Relaxed structures from a DFT study of an adlayer of atomic Al on Rh(100)

They can include metastable forms and reference structures, such as a clean host or a free molecule. Learned potentials proposed many of the starting structures, and made any amorphous part.

A slab (Al8Rh80), relaxed in rev-vdW-DF2 with the first 48 atoms held:
88
Lattice="10.7803 0 0 0 10.7803 0 0 0 22.5" pbc="T T F"
Rh 0 0 6
Rh 2.695 0 6
Rh 5.39 0 6
Rh 8.085 0 6
Rh 0 2.695 6
Rh 2.695 2.695 6
Rh 5.39 2.695 6
Rh 8.085 2.695 6
Rh 0 5.39 6
Rh 2.695 5.39 6
Rh 5.39 5.39 6
Rh 8.085 5.39 6
Rh 0 8.085 6
Rh 2.695 8.085 6
Rh 5.39 8.085 6
Rh 8.085 8.085 6
Rh 1.347 1.347 7.906
Rh 4.043 1.347 7.906
Rh 6.738 1.347 7.906
Rh 9.433 1.347 7.906
Rh 1.347 4.043 7.906
Rh 4.043 4.043 7.906
Rh 6.738 4.043 7.906
Rh 9.433 4.043 7.906
Rh 1.347 6.738 7.906
Rh 4.043 6.738 7.906
Rh 6.738 6.738 7.906
Rh 9.433 6.738 7.906
Rh 1.347 9.433 7.906
Rh 4.043 9.433 7.906
Rh 6.738 9.433 7.906
Rh 9.433 9.433 7.906
Rh 0 0 9.811
Rh 2.695 0 9.811
Rh 5.39 0 9.811
Rh 8.085 0 9.811
Rh 0 2.695 9.811
Rh 2.695 2.695 9.811
Rh 5.39 2.695 9.811
Rh 8.085 2.695 9.811
Rh 0 5.39 9.811
Rh 2.695 5.39 9.811
Rh 5.39 5.39 9.811
Rh 8.085 5.39 9.811
Rh 0 8.085 9.811
Rh 2.695 8.085 9.811
Rh 5.39 8.085 9.811
Rh 8.085 8.085 9.811
Rh 4.042 1.331 11.727
Rh 9.433 1.331 11.727
Rh 1.347 1.367 11.727
Rh 6.738 1.366 11.727
Rh 1.347 4.024 11.726
Rh 6.738 4.024 11.727
Rh 4.043 4.059 11.727
Rh 9.433 4.059 11.727
Rh 1.347 6.721 11.727
Rh 6.738 6.721 11.727
Rh 4.043 6.756 11.727
Rh 9.433 6.756 11.727
Rh 1.347 9.449 11.727
Rh 4.043 9.414 11.727
Rh 6.738 9.45 11.727
Rh 9.433 9.414 11.727
Rh 0 0 13.613
Rh 2.695 0 13.614
Rh 5.39 0 13.614
Rh 8.085 0 13.614
Rh 2.736 2.695 13.624
Rh 5.35 2.695 13.623
Rh 8.125 2.695 13.624
Rh 10.74 2.695 13.624
Rh 0 5.39 13.614
Rh 2.695 5.39 13.613
Rh 5.39 5.39 13.614
Rh 8.085 5.39 13.614
Rh 0.041 8.085 13.625
Rh 2.655 8.085 13.625
Rh 5.431 8.085 13.625
Rh 8.044 8.085 13.625
Al 1.348 1.3 15.168
Al 6.738 1.3 15.169
Al 1.348 4.09 15.169
Al 6.739 4.09 15.169
Al 4.043 6.69 15.168
Al 9.432 6.69 15.168
Al 4.043 9.48 15.169
Al 9.433 9.48 15.167

A slab (Al8Rh80), relaxed in rev-vdW-DF2 with the first 48 atoms held:
88
Lattice="10.7803 0 0 0 10.7803 0 0 0 22.5" pbc="T T F"
Rh 0 0 6
Rh 2.695 0 6
Rh 5.39 0 6
Rh 8.085 0 6
Rh 0 2.695 6
Rh 2.695 2.695 6
Rh 5.39 2.695 6
Rh 8.085 2.695 6
Rh 0 5.39 6
Rh 2.695 5.39 6
Rh 5.39 5.39 6
Rh 8.085 5.39 6
Rh 0 8.085 6
Rh 2.695 8.085 6
Rh 5.39 8.085 6
Rh 8.085 8.085 6
Rh 1.347 1.347 7.906
Rh 4.043 1.347 7.906
Rh 6.738 1.347 7.906
Rh 9.433 1.347 7.906
Rh 1.347 4.043 7.906
Rh 4.043 4.043 7.906
Rh 6.738 4.043 7.906
Rh 9.433 4.043 7.906
Rh 1.347 6.738 7.906
Rh 4.043 6.738 7.906
Rh 6.738 6.738 7.906
Rh 9.433 6.738 7.906
Rh 1.347 9.433 7.906
Rh 4.043 9.433 7.906
Rh 6.738 9.433 7.906
Rh 9.433 9.433 7.906
Rh 0 0 9.811
Rh 2.695 0 9.811
Rh 5.39 0 9.811
Rh 8.085 0 9.811
Rh 0 2.695 9.811
Rh 2.695 2.695 9.811
Rh 5.39 2.695 9.811
Rh 8.085 2.695 9.811
Rh 0 5.39 9.811
Rh 2.695 5.39 9.811
Rh 5.39 5.39 9.811
Rh 8.085 5.39 9.811
Rh 0 8.085 9.811
Rh 2.695 8.085 9.811
Rh 5.39 8.085 9.811
Rh 8.085 8.085 9.811
Rh 1.347 1.331 11.72
Rh 6.738 1.332 11.72
Rh 4.043 1.365 11.734
Rh 9.433 1.365 11.735
Rh 1.348 4.043 11.697
Rh 6.738 4.042 11.697
Rh 4.043 6.721 11.734
Rh 9.433 6.72 11.734
Rh 1.348 6.753 11.72
Rh 6.738 6.754 11.72
Rh 1.348 9.433 11.693
Rh 6.738 9.433 11.693
Rh 4.043 4.043 11.759
Rh 9.433 4.043 11.76
Rh 4.043 9.433 11.755
Rh 9.433 9.433 11.755
Rh 0.049 2.694 13.626
Rh 2.647 2.694 13.626
Rh 5.438 2.694 13.626
Rh 8.037 2.694 13.627
Rh 0.048 5.391 13.627
Rh 2.647 5.392 13.626
Rh 5.438 5.392 13.625
Rh 8.037 5.392 13.626
Rh 0.011 8.087 13.613
Rh 2.685 8.086 13.613
Rh 5.401 8.086 13.613
Rh 8.074 8.087 13.614
Rh 0.011 10.779 13.613
Rh 2.684 10.779 13.613
Rh 5.401 10.779 13.613
Rh 8.074 10.779 13.613
Al 4.043 1.283 15.159
Al 9.433 1.284 15.159
Al 4.042 4.043 15.16
Al 9.432 4.043 15.16
Al 4.042 6.802 15.159
Al 9.434 6.803 15.159
Al 1.349 9.432 15.172
Al 6.738 9.432 15.172

A slab (Al8Rh80), relaxed in rev-vdW-DF2 with the first 48 atoms held:
88
Lattice="10.7803 0 0 0 10.7803 0 0 0 22.5" pbc="T T F"
Rh 0 0 6
Rh 2.695 0 6
Rh 5.39 0 6
Rh 8.085 0 6
Rh 0 2.695 6
Rh 2.695 2.695 6
Rh 5.39 2.695 6
Rh 8.085 2.695 6
Rh 0 5.39 6
Rh 2.695 5.39 6
Rh 5.39 5.39 6
Rh 8.085 5.39 6
Rh 0 8.085 6
Rh 2.695 8.085 6
Rh 5.39 8.085 6
Rh 8.085 8.085 6
Rh 1.347 1.347 7.906
Rh 4.043 1.347 7.906
Rh 6.738 1.347 7.906
Rh 9.433 1.347 7.906
Rh 1.347 4.043 7.906
Rh 4.043 4.043 7.906
Rh 6.738 4.043 7.906
Rh 9.433 4.043 7.906
Rh 1.347 6.738 7.906
Rh 4.043 6.738 7.906
Rh 6.738 6.738 7.906
Rh 9.433 6.738 7.906
Rh 1.347 9.433 7.906
Rh 4.043 9.433 7.906
Rh 6.738 9.433 7.906
Rh 9.433 9.433 7.906
Rh 0 0 9.811
Rh 2.695 0 9.811
Rh 5.39 0 9.811
Rh 8.085 0 9.811
Rh 0 2.695 9.811
Rh 2.695 2.695 9.811
Rh 5.39 2.695 9.811
Rh 8.085 2.695 9.811
Rh 0 5.39 9.811
Rh 2.695 5.39 9.811
Rh 5.39 5.39 9.811
Rh 8.085 5.39 9.811
Rh 0 8.085 9.811
Rh 2.695 8.085 9.811
Rh 5.39 8.085 9.811
Rh 8.085 8.085 9.811
Rh 4.032 1.347 11.679
Rh 6.743 1.348 11.738
Rh 9.443 1.347 11.701
Rh 4.047 4.038 11.695
Rh 9.431 4.03 11.713
Rh 6.727 4.056 11.742
Rh 4.051 6.737 11.686
Rh 9.43 6.737 11.698
Rh 4.047 9.437 11.696
Rh 6.728 9.42 11.74
Rh 9.431 9.445 11.714
Rh 1.346 1.348 11.77
Rh 1.35 4.049 11.75
Rh 1.346 6.739 11.758
Rh 6.739 6.737 11.762
Rh 1.35 9.428 11.752
Rh 5.363 0.03 13.561
Rh 2.765 2.708 13.626
Rh 5.361 2.664 13.56
Rh 8.082 2.695 13.601
Rh 2.748 5.398 13.609
Rh 5.335 5.378 13.63
Rh 8.133 5.386 13.627
Rh 10.732 5.395 13.625
Rh 2.748 8.077 13.609
Rh 5.336 8.098 13.628
Rh 8.132 8.087 13.625
Rh 10.73 8.082 13.626
Rh 2.766 10.769 13.626
Rh 8.081 10.776 13.605
Rh 10.741 2.717 13.693
Rh 10.741 10.76 13.691
Al 6.712 3.964 15.136
Al 6.732 6.737 15.142
Al 6.71 9.51 15.143
Al 1.448 1.349 15.172
Al 9.31 1.349 15.203
Al 1.395 4.066 15.175
Al 1.353 6.738 15.169
Al 1.393 9.41 15.172

A slab (Al10Rh80), relaxed in rev-vdW-DF2 with the first 48 atoms held:
90
Lattice="10.7803 0 0 0 10.7803 0 0 0 22.5" pbc="T T F"
Rh 0 0 6
Rh 2.695 0 6
Rh 5.39 0 6
Rh 8.085 0 6
Rh 0 2.695 6
Rh 2.695 2.695 6
Rh 5.39 2.695 6
Rh 8.085 2.695 6
Rh 0 5.39 6
Rh 2.695 5.39 6
Rh 5.39 5.39 6
Rh 8.085 5.39 6
Rh 0 8.085 6
Rh 2.695 8.085 6
Rh 5.39 8.085 6
Rh 8.085 8.085 6
Rh 1.347 1.347 7.906
Rh 4.043 1.347 7.906
Rh 6.738 1.347 7.906
Rh 9.433 1.347 7.906
Rh 1.347 4.043 7.906
Rh 4.043 4.043 7.906
Rh 6.738 4.043 7.906
Rh 9.433 4.043 7.906
Rh 1.347 6.738 7.906
Rh 4.043 6.738 7.906
Rh 6.738 6.738 7.906
Rh 9.433 6.738 7.906
Rh 1.347 9.433 7.906
Rh 4.043 9.433 7.906
Rh 6.738 9.433 7.906
Rh 9.433 9.433 7.906
Rh 0 0 9.811
Rh 2.695 0 9.811
Rh 5.39 0 9.811
Rh 8.085 0 9.811
Rh 0 2.695 9.811
Rh 2.695 2.695 9.811
Rh 5.39 2.695 9.811
Rh 8.085 2.695 9.811
Rh 0 5.39 9.811
Rh 2.695 5.39 9.811
Rh 5.39 5.39 9.811
Rh 8.085 5.39 9.811
Rh 0 8.085 9.811
Rh 2.695 8.085 9.811
Rh 5.39 8.085 9.811
Rh 8.085 8.085 9.811
Rh 1.347 1.348 11.728
Rh 6.737 1.348 11.728
Rh 9.432 1.335 11.7
Rh 4.042 1.36 11.701
Rh 1.36 4.043 11.7
Rh 6.724 4.043 11.701
Rh 9.431 4.043 11.739
Rh 1.347 6.738 11.728
Rh 4.042 6.725 11.7
Rh 6.737 6.738 11.728
Rh 9.433 6.75 11.701
Rh 1.334 9.433 11.701
Rh 4.041 9.433 11.739
Rh 6.75 9.433 11.7
Rh 4.042 4.043 11.766
Rh 9.432 9.433 11.766
Rh 2.693 0.001 13.588
Rh 5.39 -0.001 13.586
Rh 0 2.694 13.586
Rh 8.084 2.694 13.585
Rh -0.001 5.39 13.586
Rh 8.084 5.391 13.588
Rh 2.694 8.084 13.585
Rh 5.39 8.084 13.586
Rh 0.026 0.027 13.686
Rh 8.053 0.028 13.689
Rh 2.664 2.666 13.687
Rh 5.418 2.664 13.69
Rh 2.663 5.418 13.689
Rh 5.417 5.418 13.686
Rh 0.028 8.054 13.69
Rh 8.054 8.056 13.687
Al 4.042 1.21 15.2
Al 9.432 1.485 15.199
Al 1.209 4.04 15.2
Al 4.041 4.044 15.213
Al 6.874 4.042 15.199
Al 9.432 6.6 15.2
Al 4.042 6.875 15.199
Al 1.484 9.432 15.199
Al 6.599 9.431 15.201
Al 9.431 9.434 15.214

A slab (Al10Rh80), relaxed in rev-vdW-DF2 with the first 48 atoms held:
90
Lattice="10.7803 0 0 0 10.7803 0 0 0 22.5" pbc="T T F"
Rh 0 0 6
Rh 2.695 0 6
Rh 5.39 0 6
Rh 8.085 0 6
Rh 0 2.695 6
Rh 2.695 2.695 6
Rh 5.39 2.695 6
Rh 8.085 2.695 6
Rh 0 5.39 6
Rh 2.695 5.39 6
Rh 5.39 5.39 6
Rh 8.085 5.39 6
Rh 0 8.085 6
Rh 2.695 8.085 6
Rh 5.39 8.085 6
Rh 8.085 8.085 6
Rh 1.347 1.347 7.906
Rh 4.043 1.347 7.906
Rh 6.738 1.347 7.906
Rh 9.433 1.347 7.906
Rh 1.347 4.043 7.906
Rh 4.043 4.043 7.906
Rh 6.738 4.043 7.906
Rh 9.433 4.043 7.906
Rh 1.347 6.738 7.906
Rh 4.043 6.738 7.906
Rh 6.738 6.738 7.906
Rh 9.433 6.738 7.906
Rh 1.347 9.433 7.906
Rh 4.043 9.433 7.906
Rh 6.738 9.433 7.906
Rh 9.433 9.433 7.906
Rh 0 0 9.811
Rh 2.695 0 9.811
Rh 5.39 0 9.811
Rh 8.085 0 9.811
Rh 0 2.695 9.811
Rh 2.695 2.695 9.811
Rh 5.39 2.695 9.811
Rh 8.085 2.695 9.811
Rh 0 5.39 9.811
Rh 2.695 5.39 9.811
Rh 5.39 5.39 9.811
Rh 8.085 5.39 9.811
Rh 0 8.085 9.811
Rh 2.695 8.085 9.811
Rh 5.39 8.085 9.811
Rh 8.085 8.085 9.811
Rh 1.347 1.348 11.726
Rh 6.738 1.348 11.727
Rh 9.433 1.339 11.699
Rh 4.042 1.355 11.7
Rh 1.353 4.027 11.728
Rh 6.733 4.027 11.728
Rh 4.042 4.062 11.73
Rh 9.433 4.053 11.721
Rh 1.348 6.738 11.728
Rh 4.042 6.726 11.698
Rh 6.737 6.738 11.728
Rh 9.433 6.748 11.698
Rh 1.342 9.449 11.728
Rh 4.043 9.422 11.72
Rh 6.743 9.449 11.728
Rh 9.433 9.413 11.729
Rh 2.732 0.013 13.618
Rh 5.353 0.014 13.618
Rh 8.098 0.012 13.647
Rh 10.768 0.013 13.648
Rh 2.708 2.681 13.649
Rh 5.377 2.683 13.648
Rh 8.122 2.681 13.617
Rh 10.743 2.682 13.617
Rh 8.094 5.388 13.584
Rh 10.771 5.387 13.582
Rh 2.704 8.088 13.58
Rh 5.381 8.087 13.582
Rh 2.676 5.421 13.686
Rh 5.407 5.42 13.684
Rh 0.019 8.054 13.685
Rh 8.068 8.056 13.683
Al 1.348 1.348 15.214
Al 6.737 1.348 15.212
Al 4.042 4.015 15.223
Al 1.218 4.103 15.207
Al 6.869 4.103 15.208
Al 9.433 6.606 15.205
Al 4.043 6.869 15.202
Al 1.476 9.373 15.206
Al 6.608 9.373 15.207
Al 9.434 9.462 15.222

A slab (Al10Rh80), relaxed in rev-vdW-DF2 with the first 48 atoms held:
90
Lattice="10.7803 0 0 0 10.7803 0 0 0 22.5" pbc="T T F"
Rh 0 0 6
Rh 2.695 0 6
Rh 5.39 0 6
Rh 8.085 0 6
Rh 0 2.695 6
Rh 2.695 2.695 6
Rh 5.39 2.695 6
Rh 8.085 2.695 6
Rh 0 5.39 6
Rh 2.695 5.39 6
Rh 5.39 5.39 6
Rh 8.085 5.39 6
Rh 0 8.085 6
Rh 2.695 8.085 6
Rh 5.39 8.085 6
Rh 8.085 8.085 6
Rh 1.347 1.347 7.906
Rh 4.043 1.347 7.906
Rh 6.738 1.347 7.906
Rh 9.433 1.347 7.906
Rh 1.347 4.043 7.906
Rh 4.043 4.043 7.906
Rh 6.738 4.043 7.906
Rh 9.433 4.043 7.906
Rh 1.347 6.738 7.906
Rh 4.043 6.738 7.906
Rh 6.738 6.738 7.906
Rh 9.433 6.738 7.906
Rh 1.347 9.433 7.906
Rh 4.043 9.433 7.906
Rh 6.738 9.433 7.906
Rh 9.433 9.433 7.906
Rh 0 0 9.811
Rh 2.695 0 9.811
Rh 5.39 0 9.811
Rh 8.085 0 9.811
Rh 0 2.695 9.811
Rh 2.695 2.695 9.811
Rh 5.39 2.695 9.811
Rh 8.085 2.695 9.811
Rh 0 5.39 9.811
Rh 2.695 5.39 9.811
Rh 5.39 5.39 9.811
Rh 8.085 5.39 9.811
Rh 0 8.085 9.811
Rh 2.695 8.085 9.811
Rh 5.39 8.085 9.811
Rh 8.085 8.085 9.811
Rh 4.043 1.347 11.678
Rh 9.433 1.347 11.713
Rh 1.358 4.043 11.727
Rh 4.043 4.042 11.677
Rh 6.728 4.043 11.727
Rh 9.433 4.043 11.72
Rh 4.043 6.737 11.678
Rh 9.433 6.737 11.713
Rh 1.357 9.433 11.727
Rh 4.043 9.432 11.677
Rh 6.728 9.433 11.727
Rh 9.433 9.433 11.72
Rh 1.343 1.349 11.756
Rh 6.742 1.348 11.756
Rh 1.343 6.739 11.756
Rh 6.742 6.738 11.756
Rh 2.749 2.702 13.598
Rh 5.337 2.703 13.598
Rh 2.749 5.383 13.597
Rh 5.336 5.385 13.597
Rh 2.749 8.092 13.598
Rh 5.337 8.093 13.598
Rh 2.749 10.773 13.597
Rh 5.336 10.774 13.597
Rh 8.101 2.714 13.671
Rh 10.764 2.715 13.673
Rh 8.101 5.37 13.673
Rh 10.765 5.371 13.672
Rh 8.101 8.104 13.67
Rh 10.764 8.105 13.672
Rh 8.101 10.76 13.674
Rh 10.766 10.761 13.671
Al 1.483 1.349 15.201
Al 6.603 1.349 15.201
Al 9.433 1.347 15.228
Al 1.44 4.043 15.203
Al 6.645 4.044 15.203
Al 1.483 6.739 15.201
Al 6.603 6.739 15.202
Al 9.433 6.736 15.228
Al 1.44 9.433 15.203
Al 6.645 9.433 15.203

A slab (Al10Rh80), relaxed in rev-vdW-DF2 with the first 48 atoms held:
90
Lattice="10.7803 0 0 0 10.7803 0 0 0 22.5" pbc="T T F"
Rh 0 0 6
Rh 2.695 0 6
Rh 5.39 0 6
Rh 8.085 0 6
Rh 0 2.695 6
Rh 2.695 2.695 6
Rh 5.39 2.695 6
Rh 8.085 2.695 6
Rh 0 5.39 6
Rh 2.695 5.39 6
Rh 5.39 5.39 6
Rh 8.085 5.39 6
Rh 0 8.085 6
Rh 2.695 8.085 6
Rh 5.39 8.085 6
Rh 8.085 8.085 6
Rh 1.347 1.347 7.906
Rh 4.043 1.347 7.906
Rh 6.738 1.347 7.906
Rh 9.433 1.347 7.906
Rh 1.347 4.043 7.906
Rh 4.043 4.043 7.906
Rh 6.738 4.043 7.906
Rh 9.433 4.043 7.906
Rh 1.347 6.738 7.906
Rh 4.043 6.738 7.906
Rh 6.738 6.738 7.906
Rh 9.433 6.738 7.906
Rh 1.347 9.433 7.906
Rh 4.043 9.433 7.906
Rh 6.738 9.433 7.906
Rh 9.433 9.433 7.906
Rh 0 0 9.811
Rh 2.695 0 9.811
Rh 5.39 0 9.811
Rh 8.085 0 9.811
Rh 0 2.695 9.811
Rh 2.695 2.695 9.811
Rh 5.39 2.695 9.811
Rh 8.085 2.695 9.811
Rh 0 5.39 9.811
Rh 2.695 5.39 9.811
Rh 5.39 5.39 9.811
Rh 8.085 5.39 9.811
Rh 0 8.085 9.811
Rh 2.695 8.085 9.811
Rh 5.39 8.085 9.811
Rh 8.085 8.085 9.811
Rh 1.345 1.345 11.727
Rh 6.739 1.336 11.702
Rh 4.047 1.35 11.722
Rh 9.43 1.363 11.707
Rh 1.343 4.042 11.706
Rh 6.742 4.043 11.691
Rh 1.345 6.741 11.727
Rh 4.047 6.736 11.722
Rh 6.739 6.749 11.704
Rh 9.429 6.722 11.708
Rh 1.357 9.432 11.71
Rh 6.728 9.433 11.687
Rh 9.437 9.433 11.742
Rh 4.041 4.044 11.753
Rh 9.436 4.043 11.759
Rh 4.038 9.434 11.765
Rh 8.078 0.002 13.58
Rh 10.775 0.004 13.598
Rh 5.438 2.691 13.604
Rh 8.04 2.682 13.613
Rh 5.437 5.394 13.605
Rh 8.039 5.403 13.616
Rh 8.077 8.083 13.578
Rh 10.775 8.079 13.6
Rh 2.66 0.026 13.692
Rh 5.43 0.02 13.664
Rh 0.016 2.668 13.681
Rh 2.682 2.684 13.652
Rh 0.015 5.413 13.677
Rh 2.68 5.402 13.653
Rh 2.66 8.06 13.691
Rh 5.431 8.064 13.668
Al 9.387 1.248 15.183
Al 4.088 1.377 15.224
Al 1.354 4.041 15.224
Al 4.181 4.044 15.229
Al 9.309 4.043 15.196
Al 4.087 6.71 15.225
Al 9.387 6.837 15.181
Al 1.203 9.431 15.205
Al 4.05 9.435 15.219
Al 6.884 9.433 15.203

A slab (Al12Rh80), relaxed in rev-vdW-DF2 with the first 48 atoms held:
92
Lattice="10.7803 0 0 0 10.7803 0 0 0 22.5" pbc="T T F"
Rh 0 0 6
Rh 2.695 0 6
Rh 5.39 0 6
Rh 8.085 0 6
Rh 0 2.695 6
Rh 2.695 2.695 6
Rh 5.39 2.695 6
Rh 8.085 2.695 6
Rh 0 5.39 6
Rh 2.695 5.39 6
Rh 5.39 5.39 6
Rh 8.085 5.39 6
Rh 0 8.085 6
Rh 2.695 8.085 6
Rh 5.39 8.085 6
Rh 8.085 8.085 6
Rh 1.347 1.347 7.906
Rh 4.043 1.347 7.906
Rh 6.738 1.347 7.906
Rh 9.433 1.347 7.906
Rh 1.347 4.043 7.906
Rh 4.043 4.043 7.906
Rh 6.738 4.043 7.906
Rh 9.433 4.043 7.906
Rh 1.347 6.738 7.906
Rh 4.043 6.738 7.906
Rh 6.738 6.738 7.906
Rh 9.433 6.738 7.906
Rh 1.347 9.433 7.906
Rh 4.043 9.433 7.906
Rh 6.738 9.433 7.906
Rh 9.433 9.433 7.906
Rh 0 0 9.811
Rh 2.695 0 9.811
Rh 5.39 0 9.811
Rh 8.085 0 9.811
Rh 0 2.695 9.811
Rh 2.695 2.695 9.811
Rh 5.39 2.695 9.811
Rh 8.085 2.695 9.811
Rh 0 5.39 9.811
Rh 2.695 5.39 9.811
Rh 5.39 5.39 9.811
Rh 8.085 5.39 9.811
Rh 0 8.085 9.811
Rh 2.695 8.085 9.811
Rh 5.39 8.085 9.811
Rh 8.085 8.085 9.811
Rh 1.347 1.348 11.713
Rh 4.042 1.348 11.698
Rh 6.738 1.348 11.713
Rh 9.432 1.348 11.698
Rh 1.347 4.042 11.697
Rh 6.737 4.042 11.697
Rh 1.347 6.738 11.713
Rh 4.042 6.738 11.698
Rh 6.738 6.738 11.713
Rh 9.432 6.738 11.698
Rh 1.347 9.433 11.697
Rh 6.737 9.432 11.697
Rh 4.041 4.043 11.753
Rh 9.431 4.043 11.754
Rh 4.041 9.433 11.754
Rh 9.431 9.433 11.753
Rh 0.017 0.019 13.647
Rh 5.408 0.019 13.648
Rh 0.018 2.675 13.65
Rh 2.674 2.676 13.649
Rh 5.408 2.675 13.649
Rh 8.063 2.675 13.65
Rh 0.017 5.41 13.648
Rh 5.407 5.409 13.647
Rh 0.018 8.065 13.648
Rh 5.409 8.065 13.65
Rh 8.064 8.066 13.649
Rh 2.673 0.021 13.651
Rh 8.063 0.02 13.65
Rh 2.673 5.411 13.65
Rh 8.063 5.411 13.651
Rh 2.673 8.066 13.65
Al 4.042 1.349 15.242
Al 9.432 1.348 15.242
Al 1.346 4.042 15.242
Al 6.736 4.042 15.242
Al 4.042 6.739 15.242
Al 9.432 6.739 15.242
Al 1.346 9.432 15.242
Al 6.736 9.432 15.242
Al 4.041 4.045 15.266
Al 9.431 4.045 15.266
Al 4.041 9.435 15.266
Al 9.431 9.435 15.266

A slab (Al12Rh80), relaxed in rev-vdW-DF2 with the first 48 atoms held:
92
Lattice="10.7803 0 0 0 10.7803 0 0 0 22.5" pbc="T T F"
Rh 0 0 6
Rh 2.695 0 6
Rh 5.39 0 6
Rh 8.085 0 6
Rh 0 2.695 6
Rh 2.695 2.695 6
Rh 5.39 2.695 6
Rh 8.085 2.695 6
Rh 0 5.39 6
Rh 2.695 5.39 6
Rh 5.39 5.39 6
Rh 8.085 5.39 6
Rh 0 8.085 6
Rh 2.695 8.085 6
Rh 5.39 8.085 6
Rh 8.085 8.085 6
Rh 1.347 1.347 7.906
Rh 4.043 1.347 7.906
Rh 6.738 1.347 7.906
Rh 9.433 1.347 7.906
Rh 1.347 4.043 7.906
Rh 4.043 4.043 7.906
Rh 6.738 4.043 7.906
Rh 9.433 4.043 7.906
Rh 1.347 6.738 7.906
Rh 4.043 6.738 7.906
Rh 6.738 6.738 7.906
Rh 9.433 6.738 7.906
Rh 1.347 9.433 7.906
Rh 4.043 9.433 7.906
Rh 6.738 9.433 7.906
Rh 9.433 9.433 7.906
Rh 0 0 9.811
Rh 2.695 0 9.811
Rh 5.39 0 9.811
Rh 8.085 0 9.811
Rh 0 2.695 9.811
Rh 2.695 2.695 9.811
Rh 5.39 2.695 9.811
Rh 8.085 2.695 9.811
Rh 0 5.39 9.811
Rh 2.695 5.39 9.811
Rh 5.39 5.39 9.811
Rh 8.085 5.39 9.811
Rh 0 8.085 9.811
Rh 2.695 8.085 9.811
Rh 5.39 8.085 9.811
Rh 8.085 8.085 9.811
Rh 1.346 1.335 11.717
Rh 4.03 1.349 11.717
Rh 6.741 1.344 11.719
Rh 9.441 1.356 11.712
Rh 1.351 4.046 11.719
Rh 4.051 4.034 11.712
Rh 9.42 4.042 11.717
Rh 6.737 4.055 11.717
Rh 1.339 6.746 11.712
Rh 4.039 6.734 11.719
Rh 6.75 6.739 11.717
Rh 9.434 6.725 11.718
Rh 1.36 9.432 11.717
Rh 4.044 9.445 11.717
Rh 6.729 9.424 11.712
Rh 9.429 9.436 11.719
Rh 8.085 0 13.575
Rh 0 2.695 13.617
Rh 5.39 2.695 13.617
Rh 2.695 5.39 13.575
Rh 0 8.086 13.617
Rh 5.39 8.085 13.617
Rh 2.695 0 13.713
Rh 5.404 0.013 13.665
Rh 2.682 2.709 13.665
Rh 8.072 2.682 13.664
Rh 0.013 5.377 13.665
Rh 5.377 5.403 13.664
Rh 8.085 5.39 13.714
Rh 2.708 8.072 13.665
Rh 8.098 8.098 13.665
Rh 10.767 10.767 13.664
Al 9.315 1.23 15.254
Al 1.304 1.442 15.265
Al 4.137 1.391 15.265
Al 6.694 3.948 15.265
Al 9.527 3.999 15.265
Al 3.925 4.16 15.254
Al 1.466 6.62 15.254
Al 6.643 6.781 15.265
Al 9.476 6.832 15.265
Al 4.086 9.338 15.265
Al 1.253 9.389 15.265
Al 6.855 9.551 15.254

A slab (Al12Rh80), relaxed in rev-vdW-DF2 with the first 48 atoms held:
92
Lattice="10.7803 0 0 0 10.7803 0 0 0 22.5" pbc="T T F"
Rh 0 0 6
Rh 2.695 0 6
Rh 5.39 0 6
Rh 8.085 0 6
Rh 0 2.695 6
Rh 2.695 2.695 6
Rh 5.39 2.695 6
Rh 8.085 2.695 6
Rh 0 5.39 6
Rh 2.695 5.39 6
Rh 5.39 5.39 6
Rh 8.085 5.39 6
Rh 0 8.085 6
Rh 2.695 8.085 6
Rh 5.39 8.085 6
Rh 8.085 8.085 6
Rh 1.347 1.347 7.906
Rh 4.043 1.347 7.906
Rh 6.738 1.347 7.906
Rh 9.433 1.347 7.906
Rh 1.347 4.043 7.906
Rh 4.043 4.043 7.906
Rh 6.738 4.043 7.906
Rh 9.433 4.043 7.906
Rh 1.347 6.738 7.906
Rh 4.043 6.738 7.906
Rh 6.738 6.738 7.906
Rh 9.433 6.738 7.906
Rh 1.347 9.433 7.906
Rh 4.043 9.433 7.906
Rh 6.738 9.433 7.906
Rh 9.433 9.433 7.906
Rh 0 0 9.811
Rh 2.695 0 9.811
Rh 5.39 0 9.811
Rh 8.085 0 9.811
Rh 0 2.695 9.811
Rh 2.695 2.695 9.811
Rh 5.39 2.695 9.811
Rh 8.085 2.695 9.811
Rh 0 5.39 9.811
Rh 2.695 5.39 9.811
Rh 5.39 5.39 9.811
Rh 8.085 5.39 9.811
Rh 0 8.085 9.811
Rh 2.695 8.085 9.811
Rh 5.39 8.085 9.811
Rh 8.085 8.085 9.811
Rh 4.043 1.334 11.726
Rh 9.433 1.334 11.726
Rh 1.347 1.361 11.726
Rh 6.738 1.361 11.726
Rh 1.347 4.043 11.701
Rh 4.043 4.043 11.706
Rh 6.738 4.043 11.702
Rh 9.432 4.043 11.706
Rh 1.348 6.724 11.726
Rh 6.738 6.725 11.726
Rh 4.043 6.751 11.726
Rh 9.433 6.751 11.726
Rh 1.347 9.433 11.706
Rh 4.043 9.433 11.701
Rh 6.738 9.433 11.707
Rh 9.433 9.433 11.701
Rh 2.703 2.713 13.644
Rh 5.381 2.714 13.646
Rh 8.094 2.714 13.646
Rh 10.773 2.713 13.644
Rh 2.703 5.371 13.645
Rh 5.382 5.372 13.645
Rh 8.094 5.372 13.645
Rh 10.772 5.371 13.645
Rh 0.009 8.104 13.644
Rh 2.686 8.104 13.645
Rh 5.398 8.104 13.646
Rh 8.077 8.104 13.645
Rh 0.009 10.761 13.645
Rh 2.686 10.762 13.644
Rh 5.398 10.762 13.646
Rh 8.077 10.762 13.646
Al 1.347 4.042 15.241
Al 6.738 4.043 15.239
Al 4.041 9.433 15.24
Al 9.434 9.433 15.24
Al 1.348 1.273 15.262
Al 6.738 1.275 15.259
Al 4.041 1.421 15.26
Al 9.434 1.421 15.26
Al 4.042 6.664 15.26
Al 9.433 6.664 15.26
Al 1.347 6.811 15.263
Al 6.738 6.811 15.257
